First-principles data

gaseous BH(OH2)⁺, doublet, cation of: aquahydridoboron
functional: ωB97X-D3(BJ)
Hirshfeld charge on the B atom: 0.38 e
Hirshfeld charge on the lone H on the central B: 0.02 e
Hirshfeld charge on the aqua ligand: 0.60 e
Hirshfeld spin population on the B atom: 0.84
Hirshfeld spin population on the lone H on the central B: 0.06
Hirshfeld spin population on the aqua ligand: 0.1

monoclinic HfO2 (P21/c), O vacancy, three-coordinate O site, charge state q = 0, isotropic average
functional: r2SCAN + T-matrix and Boltzmann transport
remark: this method missed its lab check; the host's anharmonic force constants fit less well than usual; a lower structure may have been missed; this charge state may not be the stable one
lattice thermal conductivity at 300 K (1e17 defects/cm³): 13.0 W/(m K)
lattice thermal conductivity at 300 K (1e18 defects/cm³): 13.0 W/(m K)
lattice thermal conductivity at 300 K (1e19 defects/cm³): 12.8 W/(m K)
lattice thermal conductivity at 300 K (1e20 defects/cm³): 11.5 W/(m K)
lattice thermal conductivity at 300 K (1e21 defects/cm³): 7.32 W/(m K)

ThCr2Si2-type ScCo2Si2, DFT-r2SCAN optimised crystal structure
functional: DFT-PBEsol
ballistic conductance per area (across the (001) plane): 0.643 ×10¹⁵ S/m²
ballistic conductance per area (across the (100) plane): 0.482 ×10¹⁵ S/m²
ballistic conductance per area (across the (110) plane): 0.467 ×10¹⁵ S/m²
ballistic conductance per area (across the (101) plane): 0.507 ×10¹⁵ S/m²
ballistic conductance per area (across the (111) plane): 0.492 ×10¹⁵ S/m²

ZnInGaO4 (R3m), Ir on Zn's site
functional: DFT-HSE06
distance from the Ir atom to its nearest neighbour, O (charge +3): 1.83 Å
displacement of the Ir atom from the lattice site (charge +3): 0.21 Å
distance from the Ir atom to its nearest neighbour, O (charge +2): 1.92 Å
displacement of the Ir atom from the lattice site (charge +2): 0.24 Å
distance from the Ir atom to its nearest neighbour, O (charge +1): 2.01 Å
displacement of the Ir atom from the lattice site (charge +1): 0.21 Å

amorphous-phase HfAl2O5, reaction Al-O + NH3 → Al-NH2 + H-O of one molecule with one Al-O bond, lowest-lying among such bonds considered
functional: rev-vdW-DF2 on r2SCAN+rVV10 geometries
remark: barely checked against measurements; a learned potential made the glass; probably about 0.2 eV too low, to judge by coupled cluster on molecules; the search is unsure in glasses with a metal; includes a lasting rearrangement of the glass
transition-state energy (relative to the free gas and the empty glass): 0.89 eV

Si28B6P4O75 model of BPSG with three B and two P for every 14 Si, one Cl2 molecule, at one cell's bottleneck, in a ring of 5 Si, 1 B, 1 P and 7 O atoms, centred 2.19 Å from the nearest atom of the undisturbed glass, closest contact Cl to B 2.56 Å
functional: r2SCAN+rVV10
remark: the glass is a bond-switching model
length of the hop over the barrier: 6.8 Å
largest net move of an atom of the glass in the hop over the barrier: 0.4 Å
barrier of that single hop from its shallower side (at coarser settings): 1.57 eV
barrier of that single hop from its deeper side (at coarser settings): 1.61 eV

Ca-substituted perovskite SrTiO3 (4 Ca on Sr sites per 8 formula units), one quasi-random cell, (110) film clamped to the lattice of SrRuO3, space group P1, pseudocubic axes a ≤ b
functional: r2SCAN+rVV10
remark: not checked against measurements; functionals give different space groups; for one orientation of the dopants
lattice constant a: 3.842 Å
lattice constant b: 3.913 Å
lattice constant c: 3.910 Å
volume per formula unit: 58.78 Å³

gas-phase ion-pair formation e⁻ + GaH2(NEt2) → GaH2⁻ + NEt2⁺ (rearranged) + e⁻
functional: PBE0-D3(BJ)//ωB97X-D3(BJ)
remark: not checked against measurements
thermochemical threshold energy at 0 K: 7.29 eV

a-InGaZnO (In:Ga:Zn = 2:3:1), O atom (bonded to 2 In and 2 Zn; 3.18 Å from the defect) at interstitial H (charge -1; as H on metal; nearest metals In at 1.8 Å, Ga at 1.8 Å, Zn at 2.8 Å, Ga at 3.0 Å and In at 3.1 Å)
functional: LAK on r2SCAN geometries
remark: such values missed their lab check; a learned potential made the glass; usually not the lowest form at this charge
quadrupole coupling C_Q of ¹⁷O: 2.32 MHz

cubic W (Im-3m)
functional: PBEsol + non-self-consistent spin-orbit coupling on rescaled r2SCAN geometries
remark: not checked against measurements
bulk ballistic conductance per area at 300 K (along [001]): 0.890 ×10¹⁵ S/m²

Ru substituting for one Co atom 1.9 Å beneath the (0001) surface of ferromagnetic Co
functional: RPBE on rescaled rev-vdW-DF2 geometries
remark: the same calculation in rev-vdW-DF2 missed its lab check on pure metals
substitution energy (Ru taken from solid Ru, Co returned to ferromagnetic solid Co): 0.76 eV
segregation energy (from the like site 4.0 Å deep, negative if this site is favored): 0.09 eV

am-SiO2 with a surface OH concentration of 4.1 per nm², Si atom (in ClHSi; bonded to H and Cl, and to 2 O of the surface) of the adsorbed product of the step O-H* + O-SiHCl2* → (O)2SiHCl* + HCl (earlier: SiHCl3 binds at O-H and loses Cl as HCl), adsorbed at an areal density of 0.69/nm²
functional: HSE06 ΔSCF on r2SCAN+rVV10 geometries
remark: its lab check passed, but had no case like this; one small patch, and a learned potential made the glass; the surface is metastable, as it has a lower form; the product may have lower forms
core-level Si 2p3/2 binding energy (from the vacuum level of the adsorbate-free surface, calibrated to one measured line): 108.79 eV
core-level Si 2p3/2 binding-energy shift (relative to the substrate's own line): -0.12 eV

gas-phase reaction Rh(thd)(CO)2 + NH3 → Rh(NH2)(CO)2 + Hthd, thd: 2,2,6,6-tetramethyl-3,5-heptanedionato
functional: PBE0-D3(BJ)
remark: not checked against measurements
reaction enthalpy at 298 K: 145.6 kJ/mol
reaction entropy at 298 K and 1 bar: 57 J/(mol K)

clean Si(001)-2×1, with one Sn atom just under the site, reaction GeH4(g) → GeH3* + H* (dissociative adsorption) at the two atoms of one dimer (bare Si and bare Si), 2.36 nm² cell
functional: transition-state theory on r2SCAN+rVV10
remark: this method missed its lab check on barriers
log10 of the rate of crossing the barrier in s⁻¹ (from the gas at 1 Torr, per free site, 400 °C): 3.3
log10 of the rate of crossing the barrier in s⁻¹ (from the gas at 1 Torr, per free site, 600 °C): 3.3
log10 of the rate of crossing the barrier in s⁻¹ (from the gas at 1 Torr, per free site, 800 °C): 3.3
log10 of the rate of crossing the barrier in s⁻¹ (from the gas at 1 Torr, per free site, 1000 °C): 3.3
log10 of the rate constant of crossing the barrier in s⁻¹ (from the adsorbed state, 400 °C): 10.1
log10 of the rate constant of crossing the barrier in s⁻¹ (from the adsorbed state, 600 °C): 10.6

amorphous Ga-Zn oxide (Ga:Zn = 1:5), H on metal at an O vacancy holding one H (charge +1)
functional: DFT-r2SCAN
remark: such values missed their lab check, which had only other elements; a learned potential made the glass; some sites include a lasting rearrangement of the glass
size of the quadrupole coupling C_Q of ²H (mean over 6 sites): 0.060 MHz
size of the quadrupole coupling C_Q of ²H (lowest of 6 sites): 0.036 MHz
size of the quadrupole coupling C_Q of ²H (highest of 6 sites): 0.093 MHz
scatter (1σ) of the size of the quadrupole coupling C_Q of ²H (over 6 sites): 0.021 MHz

the aqueous cleavage of the Al-O bond of Al(OH)2(H2O)-OAl(OH)2(H2O) (a cluster model of Al2O3) by HO2⁻ (keeping its O-O bond), 3 further explicit waters, etchant at 1 mol/L, a path on which the metal first binds the new group
functional: r2SCAN-D4/SMD//B3LYP-D4
remark: this method missed its lab check; includes the metal's uptake of water; the metal may hold too few waters; forms with a further bridge, which can be much lower, were left out
Gibbs energy of the product complex relative to the separated reactants (25 °C): -40.4 kJ/mol

native cobalt oxide, modelled as wurtzite CoO(0001) with 5.7 bridging OH/nm², reaction MoCl5 → MoCl4* + Cl* at a full inhibitor layer of acetic acid (bound by AcOH + OH* → C2H3O2* + H2O; 5.7 per nm²), in-plane cell area 1.40 nm²
functional: rev-vdW-DF2//r2SCAN+rVV10
remark: not checked against measurements; a higher saddle may lie on the way; from a constrained structure, not a true saddle; its electronic state is in doubt; the constraint may raise the top; this method nearly closes the oxide's gap
transition-state energy (relative to the separated reactants): 1.98 eV
shift of the transition-state energy by the inhibitor (inhibited less uninhibited surface, each at its best site): 5.70 eV

bare Ru(0001) versus amorphous SiO2 with 4.1 OH per nm², initial uptake of bis(ethylcyclopentadienyl)ruthenium after the inhibitor bis(dimethylamino)dimethylsilane (100 Pa; a layer with a one-molecule gap in each cell wherever it stays), precursor at 10 Pa
functional: transition-state theory on rev-vdW-DF2//r2SCAN+rVV10 (no better than guessing on published processes)
remark: this method missed its lab check on sticking probabilities; first steps on ideal surfaces, not a film's selectivity; one patch of a glass that a learned potential made; the slab has a lower form; this approach missed its lab check on selectivity; uptake on Ru(0001) may be too high; uptake on SiO2 may be too high
log10 of the uptake rate on Ru(0001) over that on SiO2 (150 °C): 28.1
log10 of the uptake rate on Ru(0001) over that on SiO2 (250 °C): 23.1

non-crystalline Si3N4 with 4.3 surface NH2 and 4.3 surface NH per square nanometer, reaction N-H* + HfCp2Me2 → N-Hf(C5H5)2Me* + CH4 (HfCp2Me2 = bis(cyclopentadienyl)dimethylhafnium) at a full inhibitor layer of acetylacetone (enol) (bound by Hacac + NH2* → C5H7O2* + NH3; 3.4 per nm²), in-plane cell area 1.16 nm²
functional: rev-vdW-DF2//r2SCAN+rVV10
remark: not checked against measurements; from a constrained structure, not a true saddle; its edge-sharing tetrahedra may be unusually reactive; one patch of a glass that a learned potential made; the slab has a lower form
transition-state energy (relative to the separated reactants): 7.51 eV
activation barrier (from the adsorbed state): 8.18 eV
shift of the transition-state energy by the inhibitor (inhibited less uninhibited surface, each at its best site): 7.34 eV

gas-phase formation of Re(SiH3)F5 and HF from ReF6 and SiH4 by silylation
functional: ωB97X-D3(BJ)
Re-Si distance (new bond in the first product): 2.50 Å
Re-Si Mayer bond order (new bond in the first product): 0.91
Hirshfeld charge on the Re in the first product: 0.72 e
H-F distance (new bond in the second product): 0.93 Å
H-F Mayer bond order (new bond in the second product): 0.97

CH3OH(a) → CH2OH(a) + H(a) on the Mo(110) facet
functional: rev-vdW-DF2
remark: not checked against measurements
reaction energy (each species adsorbed separately): -0.56 eV

amorphous In-Ga oxide (In:Ga = 1:1), Ga atom (bonded to 4 O; 3.77 Å from the defect) at interstitial H (charge -1; as a hydroxyl; nearest metals Ga at 2.3 Å, In at 2.5 Å, In at 2.8 Å, In at 3.1 Å and In at 3.4 Å)
functional: DFT-r2SCAN
remark: such values missed their lab check; a learned potential made the glass; metals trap two of the electrons, and in HSE06 such forms are almost never as stable as charge +1; includes a lasting rearrangement of the glass
quadrupole coupling C_Q of ⁷¹Ga: 19.7 MHz
field-gradient asymmetry η: 0.23

cubic InP (F-43m), strained along the (111) plane normal, no lateral cell relaxation
functional: RPBE
true tensile stress (at 15% tensile strain): 8.97 GPa
true tensile stress (at 16.5% tensile strain): 8.70 GPa
true tensile stress (at 18% tensile strain): 8.18 GPa

amorphous In2O3, hydroxyl's O at interstitial H (charge +1)
functional: r2SCAN ΔSCF
remark: a learned potential made the glass; without the cell's charged background, about 0.2 eV higher per unit of positive charge; some sites aren't minima in HSE06; some sites include a lasting rearrangement of the glass
core-level O 1s binding-energy shift (relative to its element's mean in the defect-free film, mean over 16 sites): 1.62 eV
core-level O 1s binding-energy shift (relative to its element's mean in the defect-free film, lowest of 16 sites): 0.90 eV
core-level O 1s binding-energy shift (relative to its element's mean in the defect-free film, highest of 16 sites): 2.35 eV
core-level O 1s binding-energy shift (relative to its element's mean in the defect-free film, mean over the 4 sites where it's bonded to 2 In): 1.37 eV
core-level O 1s binding-energy shift (relative to its element's mean in the defect-free film, mean over the 11 sites where it's bonded to 3 In): 1.72 eV

reaction SiHI* → SiH* + I* on Si-terminated ZrSi2(021) (axes c < a < b)
functional: rev-vdW-DF2
remark: not checked against measurements
reaction energy (each species adsorbed separately): -0.95 eV

diamond cubic Si (Fd-3m), pair made of an As substitutional and interstitial Cl, ground-state configuration in each charge state
functional: DD-r2SCAN
remark: the pair may not be bound
lowest principal value of the elastic dipole (positive if it expands the crystal) (charge +2, Fermi level at the valence band top): 6.4 eV
middle principal value of the elastic dipole (positive if it expands the crystal) (charge +2, Fermi level at the valence band top): 8.2 eV
highest principal value of the elastic dipole (positive if it expands the crystal) (charge +2, Fermi level at the valence band top): 28.7 eV

SiF2 adsorbed on the clean Ru(0001) surface, intact molecule, surface coverage 0.99 nm^-2
functional: rev-vdW-DF2
shortest bond from adsorbate Si to surface Ru: 2.39 Å

decomposition of adsorbed BHN(C(CH3)(NCH3))(CH3) to adsorbed N,N'-dimethylacetamidinate and adsorbed BH over Cu(111), Me-amd: N,N'-dimethylacetamidinate
functional: r2SCAN+rVV10//rev-vdW-DF2
remark: the same calculation in rev-vdW-DF2 missed its lab check
activation barrier from the adsorbed reactant: 1.11 eV

orthorhombic NiSi (Pnma), W incorporated on the Si sublattice
functional: DFT-r2SCAN
relaxation volume (192-site supercell): 4.4 Å³
distance from the defect atom to the nearest Ni atom: 2.39 Å
displacement of the W defect atom from the center of its site: 0.34 Å
Bader charge of the W defect atom: 0.80 e

one Ag atom on free-standing pristine monolayer InSe
functional: rev-vdW-DF2 on r2SCAN+rVV10 geometries
remark: not checked against measurements
barrier to pass through the sheet from where it lands: 0.83 eV

Al5W (P6322), r2SCAN structure
functional: r2SCAN + spin-orbit coupling + Boltzmann transport with a constant mean free path
remark: not checked against measurements
transverse orbital magnetoresistance Δρ/ρ (averaged over three axes, with field times mean free path at 100 T nm): 1.4 %
transverse orbital magnetoresistance Δρ/ρ (averaged over three axes, with field times mean free path at 1000 T nm): 38 %
longitudinal orbital magnetoresistance Δρ/ρ (averaged over three axes, with field times mean free path at 100 T nm): 0.17 %
longitudinal orbital magnetoresistance Δρ/ρ (averaged over three axes, with field times mean free path at 1000 T nm): 4.8 %

extra H atom at an interstitial site near the amorphous Al2O3/amorphous SiO2 interface, z = 2.1 Å into a-Al2O3 (z = 0 at interface 1), nearest bonded atoms 1 O at q = +1 and 2 Al at q = -1
functional: TASK
remark: one site in one model; its depth differs with its charge; the same calculation in HSE06 missed its lab check
effective correlation energy U (charge 0): -3.21 eV